DFT results

formula; symmetry; system; method; remark; net spin moment [Bohr magnetons per atom]; lab value
RhCo6Pt; P-6m2; -; r²SCAN; -; 1.56; -
FePd4Ni4; C2/m; (100) biaxial strain, ε = +2%; EV93; -; 0.81; -
Sn2VSe5S; Cm; -; MS-PBEl; -; 0.11; -
MnB4; Immm; -; HSE; -; 0.15; -
SrMoFeP2; I-4m2; 120-degree spiral spin configuration; GGA-PBEsol; -; 0.00; -
Fe4Ir2GaSn; P-4m2; same cell size and shape as Fe4Ir2GaGe; GGA-PBEsol; -; 1.19; -
Cu7Co; I4/mmm; -; GGA-PBEsol; -; 0.00; -
K2PbMnV2O8; P-3m1; same cell size and shape as K2BaMnV2O8; N12; -; 0.36; -
Mn2Rh3Ge; P-3m1; at p = 6 GPa; HSE; -; 1.57; -
CoRhAu; P4/nmm; -; r²SCAN; -; 1.01; -
UHg2; P6/mmm; +2.4% biaxial strain in the (0001) plane; r²SCAN; -; 1.16; -
Cu3Nb2S8; P-3m1; -; r2SCAN+rVV10; -; 0.23; -
Heusler MnCo2Ge; -; (001) biaxial strain, ε = +3%; PBEsol+SOC; -; 1.25; unstrained MnCo2Ge (L21, Fm-3m): saturation moment per atom 1.28 μB (spontaneous magnetisation at 4.2 or 5 K)
Mg5Mn2Se3Te4; R3m; -; r²SCAN; -; 0.71; -
Li4CrFe3O8; P2/m; -0.8% biaxial strain in the (001) plane; DFT-LDA; -; 0.88; -
Ag4Fe2Sn2Se7S; Pm; at 2 GPa; PBEsol+SOC; -; 0.00; -
FeAg2; Pnma; -; OFR2; -; 0.93; -
FePdPt2Ni4; P-4m2; -; GGA-PBEsol; -; 0.83; -
PuAl2; P6/mmm; -; WC; not the ground state; 1.71; -
MnFeO2F2; Pmc21; -; r²SCAN; -; 0.17; -
Ti4TaCrB4; P3m1; -; HSE; -; 0.31; -
Mn6Zn7; R-3m; -; TASK; not the ground state; 1.91; -
CoNiPt2; P-6m2; -; GGA-PBEsol; -; 0.82; -
FeIr4Mg3; P4/mmm; -; HSE; -; 0.52; -